DFT results

At the r2SCAN meta-GGA level, TiReO₄ (C2/m) shows a bulk modulus K of 238 GPa. At the r2SCAN meta-GGA level, Ba₅Ta₂W₂O₁₃ (Cmcm) shows a bulk modulus K of 157 GPa. According to r2SCAN meta-GGA, Fe2Al5 (P4/mmm) has a bulk modulus K of 106 GPa. According to r2SCAN+U, Ti₃Ru₂Ir₃Si₂O₂₀ (Cmmm) has a bulk modulus K of 272 GPa.